Task: estimate the RPBE result for the Ti5CN4 (10-110) surface (R-3m, rhombohedral) (remark: on (1 0 −1 10), N next to Ti, H to N and Ti).
Answer: activation barrier E_a for dissociating gaseous NH3 on the surface, calculated with the RPBE functional 0.69 eV, dissociation barrier of adsorbed NH3 (RPBE) 1.04 eV and transition-state energy E_TS for dissociative adsorption of NH3 with the RPBE functional 0.69 eV

Task: estimate the RPBE result for the (101) surface of La8Sn3BiON2F (P21) (remark: on (101), N next to La, H to La and Sn).
Answer: activation barrier E_a for dissociating gaseous NH3 on the surface, calculated with the RPBE functional 0.15 eV, dissociation barrier of adsorbed NH3 (RPBE) 0.85 eV, transition-state energy E_TS for dissociative adsorption of NH3 with the RPBE functional 0.15 eV and final-state energy E_FS for NH3 dissociation (adjacent fragments, RPBE) -0.98 eV

Task: estimate the RPBE result for the Sr5In3 (001) surface (I4/mcm, tetragonal) (remark: on the In side of (001), N next to Sr, H to In and Sr).
Answer: activation barrier E_a for dissociating gaseous NH3 on the surface, calculated with the RPBE functional 0.40 eV, dissociation barrier of adsorbed NH3 (RPBE) 0.91 eV, transition-state energy E_TS for dissociative adsorption of NH3 with the RPBE functional 0.4 eV and final-state energy E_FS for NH3 dissociation (adjacent fragments, RPBE) -0.69 eV

Task: estimate the RPBE result for the TiMnNi4Cu3Al5 (11-20) surface (R3m, rhombohedral) (remark: on (11−20), with the saddle 0.10 eV below the gas).
Answer: activation barrier E_a for dissociating gaseous NH3 on the surface, calculated with the RPBE functional 0.00 eV

Q: What does RPBE give for the YNi4In (100) surface (F-43m, cubic) (remark: on (100), N next to Y, H to Ni and Y)?
A: The activation barrier E_a for dissociating gaseous NH3 on the surface, calculated with the RPBE functional is 0.07 eV, the dissociation barrier of adsorbed NH3 (RPBE) is 0.84 eV and the transition-state energy E_TS for dissociative adsorption of NH3 with the RPBE functional is 0.07 eV.

Q: What does RPBE give for the (01-15) surface of Y2Mg2Si2Te (R-3m) (remark: on (01−15), N next to Y, H to Si and Y)?
A: The activation barrier E_a for dissociating gaseous NH3 on the surface, calculated with the RPBE functional is 0.24 eV, the dissociation barrier of adsorbed NH3 (RPBE) is 1.04 eV, the transition-state energy E_TS for dissociative adsorption of NH3 with the RPBE functional is 0.24 eV and the final-state energy E_FS for NH3 dissociation (adjacent fragments, RPBE) is -0.18 eV.

Q: What does RPBE give for the La22YThOTe46 (001) surface (P1, triclinic) (remark: on the OTe11 side of (001), N next to La, H to La and O)?
A: The activation barrier E_a for dissociating gaseous NH3 on the surface, calculated with the RPBE functional is 0.52 eV, the dissociation barrier of adsorbed NH3 (RPBE) is 1.26 eV and the transition-state energy E_TS for dissociative adsorption of NH3 with the RPBE functional is 0.52 eV.

Q: What does RPBE give for the Ca2ZnGa (011) surface (Pmc21, orthorhombic) (remark: on the second side of (011), N next to Ca, H to Ca and Ga)?
A: The activation barrier E_a for dissociating gaseous NH3 on the surface, calculated with the RPBE functional is 0.27 eV, the dissociation barrier of adsorbed NH3 (RPBE) is 0.91 eV, the transition-state energy E_TS for dissociative adsorption of NH3 with the RPBE functional is 0.27 eV and the final-state energy E_FS for NH3 dissociation (adjacent fragments, RPBE) is -1.07 eV.